Calculated properties

Task: estimate the r2SCAN+rVV10 result for Cs3KCl4 (cesium potassium chloride) (space group Cmmm, orthorhombic).
Answer: n(Cs 5p) per atom summed over filled states 6.0, occupied Cs 5p band center relative to the valence band maximum -5.88 eV, n(K 3p) per atom summed over filled states 6.0, occupied K 3p band center relative to the valence band maximum -11.20 eV, n(Cl 3p) per atom summed over filled states 5.8 and occupied Cl 3p band center relative to the valence band maximum -0.40 eV

Task: estimate the DFT (r2SCAN) result for Y5In2O (yttrium indium oxide) (space group Pnma, orthorhombic).
Answer: n(Y 4d) per atom summed over filled states 1.9, band center ε_4d − E_F of occupied Y states -1.68 eV, n(In 5s) per atom summed over filled states 1.2, band center ε_5s − E_F of occupied In states -5.68 eV, n(In 5p) per atom summed over filled states 2.6 and band center ε_5p − E_F of occupied In states -1.60 eV

Q: What does r2SCAN+U give for Ni3OF5 (space group P1, triclinic)?
A: The n(Ni 3d) per atom summed over filled states is 8.1, the occupied Ni 3d band center relative to the valence band maximum is -2.47 eV, the n(O 2p) per atom summed over filled states is 4.8, the occupied O 2p band center relative to the valence band maximum is -3.08 eV, the n(F 2p) per atom summed over filled states is 5.7 and the occupied F 2p band center relative to the valence band maximum is -3.85 eV.

Q: What does DFT (r2SCAN) give for Nb6WSn (space group Pm-3)?
A: The n(Sn 5p) per atom summed over filled states is 2.8 and the band center ε_5p − E_F of occupied Sn states is -3.39 eV.

Q: What does DFT (r2SCAN) give for ScGa2Sn (space group P4/mmm)?
A: The n(Sn 5s) per atom summed over filled states is 1.3, the band center ε_5s − E_F of occupied Sn states is -7.62 eV, the n(Sn 5p) per atom summed over filled states is 2.6 and the band center ε_5p − E_F of occupied Sn states is -3.83 eV.

Task: estimate the DFT (r2SCAN) result for Y4SbS2 (space group Cmcm).
Answer: n(S 3p) per atom summed over filled states 4.6 and band center ε_3p − E_F of occupied S states -5.39 eV

Q: What does DFT (r2SCAN) give for LiLuC2O6 (space group R-3, rhombohedral)?
A: The n(O 2p) per atom summed over filled states is 4.8 and the occupied O 2p band center relative to the valence band maximum is -3.20 eV.

Q: What does r2SCAN+rVV10 give for Tl2CdSnS4 (space group I-42m)?
A: The n(Tl 6s) per atom summed over filled states is 1.8, the occupied Tl 6s band center relative to the valence band maximum is -4.43 eV, the n(Tl 6p) per atom summed over filled states is 1.0, the n(Cd 4d) per atom summed over filled states is 10, the occupied Cd 4d band center relative to the valence band maximum is -8.29 eV and the n(Sn 5s) per atom summed over filled states is 1.2.

Q: What does DFT (r2SCAN) give for La2Pd2SnP (lanthanum palladium tin phosphide) (space group P-6m2, hexagonal)?
A: The n(La 5d) per atom summed over filled states is 1.9, the band center ε_5d − E_F of occupied La states is -2.42 eV, the n(La 4f) per atom summed over filled states is 0.2, the band center ε_4f − E_F of occupied La states is -1.67 eV, the n(Pd 4d) per atom summed over filled states is 9.3 and the band center ε_4d − E_F of occupied Pd states is -3.13 eV.

Q: What does DFT (r2SCAN) give for Sr2InSn (space group P21/m)?
A: The n(In 5s) per atom summed over filled states is 1.5, the band center ε_5s − E_F of occupied In states is -5.04 eV, the n(In 5p) per atom summed over filled states is 2.8, the band center ε_5p − E_F of occupied In states is -1.28 eV, the n(Sn 5s) per atom summed over filled states is 1.5 and the band center ε_5s − E_F of occupied Sn states is -6.93 eV.

Q: What does DFT (r2SCAN) give for BaMnRhO6 (barium manganese rhodium oxide) (space group P312, trigonal)?
A: The n(Ba 5p) per atom summed over filled states is 5.9, the occupied Ba 5p band center relative to the valence band maximum is -10.75 eV, the n(Mn 3d) per atom summed over filled states is 4.8, the occupied Mn 3d band center relative to the valence band maximum is -3.44 eV, the n(Rh 4d) per atom summed over filled states is 6.5 and the occupied Rh 4d band center relative to the valence band maximum is -4.70 eV.

Task: estimate the r2SCAN+U result for Rb6NpO6 (space group R-3).
Answer: n(O 2p) per atom summed over filled states 5.0 and occupied O 2p band center relative to the valence band maximum -1.25 eV

Task: estimate the DFT (r2SCAN) result for the Pt-Cu-Ga compound Pt6Cu5Ga (space group Immm, orthorhombic).
Answer: n(Ga 4p) per atom summed over filled states 2.3 and band center ε_4p − E_F of occupied Ga states -4.73 eV

Task: estimate the DFT (r2SCAN) result for La2NiRh3Sb4 (lanthanum nickel rhodium antimonide) (space group P-4m2, tetragonal).
Answer: n(La 5d) per atom summed over filled states 2.2, band center ε_5d − E_F of occupied La states -2.43 eV, n(La 4f) per atom summed over filled states 0.2, band center ε_4f − E_F of occupied La states -1.68 eV, n(Ni 3d) per atom summed over filled states 8.9 and band center ε_3d − E_F of occupied Ni states -1.56 eV

Task: estimate the r2SCAN+rVV10 result for NaCl-type AmSb.
Answer: n(Am 6d) per atom summed over filled states 2.0, n(Am 5f) per atom summed over filled states 6.6, band center ε_5f − E_F of occupied Am states -0.56 eV, n(Sb 5s) per atom summed over filled states 1.4, band center ε_5s − E_F of occupied Sb states -8.48 eV and n(Sb 5p) per atom summed over filled states 3.4

Q: What does DFT (r2SCAN) give for Y5Co (space group C2/m)?
A: The n(Y 4d) per atom summed over filled states is 2.1, the band center ε_4d − E_F of occupied Y states is -1.21 eV, the n(Co 3d) per atom summed over filled states is 7.8 and the band center ε_3d − E_F of occupied Co states is -2.03 eV.